Computed values

Formula	Space group	System	Theory	Remark	Result
TiVTa2C4	P2/m	-	PBEsol	-	bulk modulus 313 GPa
MnNiP4	P2/m, no. 10	-	PBEsol	-	DOS near E_F (about ±0.2 eV) 0.167 states/eV per atom; isotropic shear modulus μ (Hill approximation) 133.5 GPa; isotropic Young's modulus in the Voigt–Reuss–Hill (VRH) scheme 320.9 GPa; Poisson's ratio (Hill) 0.202; longitudinal sound velocity v_l (polycrystalline) 8.335 km/s; polycrystalline transverse sound velocity 5.095 km/s
PbSi7C2Ge6	Imm2, no. 44	-	LDA	doubtful: it includes the strain energy of another functional's geometry	formation enthalpy 0.4 eV/atom
CsRbLiSb	P2_1/m, no. 11	-	HSE06	-	theoretical E_g 1.5 eV
B20 CoSi	P2_13, no. 198	+1.5% uniaxial deformation along [111]	r2SCAN	-	E(ε) − E(0) 2.432 meV/atom; uniaxial stress σ (positive in tension) 4.862 GPa
HfTi4S10	C2/m, no. 12	(001) biaxial strain, ε = -0.8%	r2SCAN+rVV10	-	cell parameter a 21.16 Å; unit cell dimension b 3.436 Å; c 8.383 Å; crystallographic density D_x 3.870 g/cm^3; average distance from each atom to its closest neighbor 2.425 Å; shortest S–neighbor distance in the first coordination shell 2.403 Å
Sc2InYN4	P2/m, no. 10	-	r2SCAN	-	bulk modulus 191 GPa
YFe2GeSi	I4mm, no. 107	(001) biaxial strain, ε = -0.75%	PBEsol+DMFT	-	largest persistent d-electron local moment in the paramagnet 0.499 Bohr magnetons; largest unscreened (instantaneous) d-shell local moment 1.769 Bohr magnetons; effective mass enhancement 1.555
Pd3CuSn2	P4/mmm, no. 123	-	HSE06	without LO-TO splitting	top zone-centre optical mode 170 1/cm
MgY4Zn2Al	R-3m	-	PBEsol	-	electrical resistivity at 300 K 56 μΩ cm
W4SeS3Te4	Pm, no. 6	-	r2SCAN+rVV10	-	formation enthalpy -0.4 eV/atom
α-As2Te3	C2/m	-3% uniaxial strain along [001]	r2SCAN+D3(BJ)	-	largest Te–ligand distance in the first coordination shell 3.221 Å; average lateral strain 0.722 %